BaCuAgSnS3Se (space group P1) was studied in PBEsol (remark: doubtful: the cell and its end members may not have kept one structure), where its formation energy referenced to the P1 phases of BaAg2SnS3Se and BaCu2SnS3Se equals 4.863 meV/atom.